Computed values

| Crystal | Space group | System | Method | Remark | Result |
|---|---|---|---|---|---|
| the reaction Ir(acac)(CO)2* → Ir(acac)(CO)* + CO* on Ir(111) precovered with 1.2 acac per nm² | - | 1.61 nm² cell, acac: acetylacetonate | harmonic transition-state theory on r²SCAN+rVV10//rev-vdW-DF2 | the same calculation in rev-vdW-DF2 missed its lab check on clean surfaces' barriers; may be too fast, as any rise to the separated fragments isn't counted | base-10 logarithm of the forward reaction rate constant in s⁻¹ at 200 °C 8.1; base-10 logarithm of the forward reaction rate constant in s⁻¹ at 300 °C 9.1; base-10 logarithm of the forward reaction rate constant in s⁻¹ at 400 °C 9.8; log10(sr) at 300 °C, with sr the reactive sticking coefficient without blocking by the layer 0.0 |
| SiC | P63mc | N on C's site at the quadruple Shockley stacking fault (4,4) on (0001), 4H polytype, Zhdanov numbers counted towards the Si face, charge +1, relative to its hexagonal site in the bulk on the polar fault's lower-energy side | HSE06 on r²SCAN geometries (VASP) | not checked against measurements; uncertain by about 0.01 eV from the potential step across the fault | site energy at 0.9 Å from the fault center toward the cation face (hexagonal stacking) 0.125 eV; E_site (cubic stacking, 1.6 Å from the fault midplane toward the anion face) 0.176 eV; E_site (cubic stacking, 4.1 Å from the fault midplane toward the anion face) 0.090 eV |
| C | Fd3̄m | Ge_C, neutral | PBEsol (partly with r²SCAN force constants) + T-matrix and Boltzmann transport | the same calculation in r2SCAN missed its lab check | defect concentration giving ΔκL/κL,0 = −10% at room temperature 1.4e+18 per cm³; defect concentration giving ΔκL/κL,0 = −50% at room temperature 2.3e+19 per cm³ |
| an isolated pair of neutral S and Pb atoms | - | lowest electronic state found, the interaction energy over the bare nuclei's repulsion | scalar-relativistic r²SCAN | not checked against measurements | screening function χ at an internuclear separation of 0.3 Å 0.123; screening function χ at an internuclear separation of 0.35 Å 0.0966; screening function χ at an internuclear separation of 0.4 Å 0.0770; screening function χ at an internuclear separation of 0.45 Å 0.0618; screening function χ at an internuclear separation of 0.5 Å 0.0501; screening function χ at an internuclear separation of 0.6 Å 0.0342 |
| cubic-derived (Fm-3m) ZrO₂ (100) film with 5 layers of metal ions and vacuum on both sides | - | bare, held to its symmetry | one-shot HSE06 on r²SCAN+rVV10 orbitals and geometries | not checked against measurements; keeps its phase only while its symmetry is held; the k-mesh can miss a band edge | electron affinity measured from the bulk EC to the mean of the two surface vacuum levels 3.56 eV |
| hydroxylated (1̄11) surface of monoclinic HfO₂ with 2.3 terminal OH/nm² and 2.3 bridging OH/nm² | - | band of the bend of OH bonded to two Hf (the 2nd highest in wavenumber of 4 such; one mode per cell) at the reacting site before the step (O)2HfCl2* + H2O → (O)2HfCl(OH)* + HCl (earlier: HfCl4 binds at O-H and loses Cl as HCl, then the grafted group loses Cl as HCl to another O-H), 1.3 nm² cell | GGA-PBEsol | not checked against measurements; rough, from few k-points | IIR per cell (in-plane, x + y) 85 km/mol |
| freestanding Hf₀.₅Zr₀.₅O₂ membrane with (001) faces and 12 cation layers, derived from the polar oIII polymorph (Pca2_1) | - | polar axis c, Hf and Zr in alternate planes, bare, faces named by its polarization as cut | r²SCAN on r²SCAN+rVV10 geometries | not checked against measurements; the film left that phase as it relaxed, and what it became depends on the search | slab energy in excess of the bulk crystal divided by the total area of both surfaces 1.717 J/m2; relative energy with the bulk monoclinic (P21/c) phase set to zero 291.5 meV per cation; vacuum-level shift on going from the negatively to the positively polarised face 0.00 eV |
| CpH adsorbed on Ni/Si-terminated NiSi(010) (axes b < a < c) | - | - | detailed balance with unit sticking on rev-vdW-DF2 | this method missed its lab check on binding energies | log10(kd/s⁻¹) for desorption at 200 °C -5.2; log10(kd/s⁻¹) for desorption at 300 °C -1.1; log10(kd/s⁻¹) for desorption at 400 °C 1.8 |
| Si | - | (Ge_Si + Nᵢ) complex, charge -1, atom: N with 2 Si at 1.64 Å, part of the defect | r²SCAN ΔSCF | such values missed their lab check; one k-point can split like atoms by about 0.3 eV | N 1s core-level binding energy shift relative to substitutional N on the Si site in charge state -1 -2.41 eV; initial-state contribution to the N 1s core-level shift relative to substitutional N on the Si site in charge state -1 -2.38 eV; N 1s XPS shift due to final-state effects (referenced to nitrogen substituting for silicon in the -1 charge state) -0.03 eV |
| Mo (110), bare | - | reaction [S]* + Mo(CO)6 → [S]Mo(CO)5* + CO at a full inhibitor layer of benzenethiol (bound by PhSH → C6H5* + S* + ½ H2; 2.0 per nm²), 1.54 nm² cell, gas at 10 Pa | transition-state theory on optB88-vdW//r²SCAN+rVV10 | not checked against measurements; an unconfirmed saddle; with estimated vibrations | lg(r_net / s⁻¹) per site, competing pathways excluded, T = 150 °C -3.5; lg(r_net / s⁻¹) per site, competing pathways excluded, T = 250 °C -3.5; lg(r_net / s⁻¹) per site, competing pathways excluded, T = 350 °C -3.5 |
| wurtzite AlN with Zn on 8.33% of the cation sites and O on 8.33% of the anion sites | - | stress-free, one quasi-random Al44Zn4N44O4 cell, lowest unconstrained path found for polarization reversal in 48 formula units | GGA-PBEsol | not checked against measurements | ferroelectric switching barrier 86.9 meV per formula unit |
| gaseous NiCp⁺ | - | cation of: (cyclopentadienyl)nickel | ωB97M-V//ωB97X-D3(BJ) | - | GS spin multiplicity 3 |
| rutile-structured TiO₂ with 2 aluminum substituted for titanium and 1 missing oxygen atom per 8 formula units | - | lowest arrangement found, (110) film clamped to the lattice of SnO2, space group P1, the ideal rutile cell's axes a ≤ b, single domain at 0 K and fixed strain | GGA-PBEsol | the same calculation in r2SCAN+rVV10 missed its lab check; the cell is polar, so this may be a frozen ferroelectric's response; undoped rutile TiO2 comes out much too soft | relative permittivity normal to the film between −1 and +1 MV/cm 54.2; out-of-plane ΔP at 1 MV/cm (stiffer polarity) 4.25 μC cm⁻²; dielectric energy storage density under 1 MV/cm perpendicular to the film for the stiffer field sign 1.99 J/cm³ |
| stack of α-In2Se3 (fourfold side up), α-In2Se3 (fourfold side down) and α-In2Se3 (fourfold side down) (bottom to top) in AcBbA BcCaB CaAbC stacking | - | sites lettered from the bottom, anions in capitals | rev-vdW-DF2 with spin-orbit coupling | not checked against measurements; rough, as the gap is nearly or fully closed | VBM energy at 0.30 of the Γ→M path referenced to the vacuum level above -6.456 eV; wavefunction weight on layer 1 from the bottom at the valence band edge Ev 0.00 %; wavefunction weight on layer 2 from the bottom at the valence band edge Ev 0.00 %; wavefunction weight on layer 3 from the bottom at the valence band edge Ev 100 %; E_CBM(0.08 Γ→K) − E_vac (top side) -6.471 eV; fraction of the CBM probability density in layer 1 from the bottom 2 % |
| ZnO | P63mc | Br on O's site at the inversion domain boundary of the type IDB* on (10-10), charge +1 | PBEsol on r²SCAN geometries | not checked against measurements | segregation energy at the site closest to the fault plane (negative = bound) -0.057 eV |
| isolated neutral Y–In atom pair | - | lowest electronic state found, spin-unrestricted | scalar-relativistic PBE0 | unlike r2SCAN's | net number of unpaired electrons at 1.1 Å 4; net number of unpaired electrons at 1.4 Å 0.00 |
| hydrogen interstitial (H_i) in amorphous InGaZnO₄ | - | charge +1, as a hydroxyl whose O is bonded to Ga at 1.90 Å, In at 2.17 Å, with the next O 2.0 Å from H | r²SCAN | a learned potential made the glass; this method's wavenumbers just missed their lab check | harmonic ν(O-H) 3436 cm^-1; O–H bond length 0.981 Å; Bader charge of H 0.61 e |
| tetragonal SrTiO₃ | I4/mcm | (v_Sr + Hᵢ) complex, charge 0, spin 1/2, about C1 symmetry, nucleus: O with 2 Ti at 1.88 to 1.98 Å and 3 Sr at 2.61 to 2.78 Å, 2.77 Å from the atom with the most spin | PBEsol on HSE06 geometries | this charge is never the stable one; some of the distortion may be the host's own | isotropic hyperfine interaction with the oxygen-17 nucleus -2.94 MHz; axial component of the ¹⁷O hyperfine tensor, (A∥ − A_iso)/2 -7.40 MHz; site spin magnetisation (Voronoi-cell integration) 0.047 electrons |
| bare Cu(111) | - | HfCl4 adsorbed on a full inhibitor layer of methanethiol (bound by MeSH → CH3S* + ½ H2; 6.1 per nm²), less one molecule per cell,, 1.48 nm² cell | transition-state theory on optB88-vdW//r²SCAN+rVV10 | not checked against measurements; the inhibitors move aside, over an unknown barrier; with estimated vibrations | Arrhenius Ea for molecular desorption at 250 °C 1.66 eV; log10 of the molecular desorption rate constant in s⁻¹ at 150 °C -2.9; log10 of the molecular desorption rate constant in s⁻¹ at 250 °C 0.9; log10 of the molecular desorption rate constant in s⁻¹ at 350 °C 3.4 |
| Al-doped polar orthorhombic Hf₀.₅Zr₀.₅O₂ (Pca2₁) with Al on 6.25% of cation sites and charge-compensating vacancies on 1.56% of O sites | - | (111) film at +1% biaxial strain, one quasi-random Hf15Zr15Al2O63 cell, uniform polarization reversal with oxygen crossing the cation planes, through Pbcm | DFT-LDA | the same calculation in r2SCAN+rVV10 missed its lab check; real films switch at far lower fields | intrinsic coercive field from max. dE/dP along the path, forward switching 17.5 MV/cm; intrinsic coercive field from max. dE/dP along the path, backward switching 17.8 MV/cm |
| (001) facet of SnF₄ | - | reaction Sn* + F* + Hhfac(g) → Sn(hfac)* + HF(g) at a top Sn atom (originally bonded to 6 F), 1.65 nm² cell | ωB97M-V//r²SCAN+rVV10 | not checked against measurements | energy of reaction for ligand uptake -0.04 eV |
| InN | P6₃mc | perfect a-type screw dislocation in the basal plane, Burgers vector 1/3⟨11-20⟩, line along ⟨11-20⟩, core structure: glide set, reconstructed with a double period, dipole array with cores 17 Å apart | HSE06 on r²SCAN geometries | not checked against measurements | dislocation energy per unit length, including core and elastic contributions 1.076 eV/Å |
| wurtzite GaN doped with Zr (6.25% of cation sites), charge-compensated by cation vacancies (2.08% of cation sites) | - | stress-free, one quasi-random Ga44Zr3N48 cell, lowest unconstrained path found for polarization reversal in 48 formula units | HSE06 on r²SCAN+rVV10 geometries | not checked against measurements | ferroelectric switching barrier 94.7 meV per formula unit |
| NiAl | Pm3̄m | freestanding 0.72 nm thick membrane with (100) surface orientation, made, 5 atomic layers, both faces Al-terminated, with 6.1 H atoms/nm² adsorbed in an ordered layer on the top face | r²SCAN | this method missed its lab check on elements' work functions | work function Φ averaged over both faces 4.40 eV |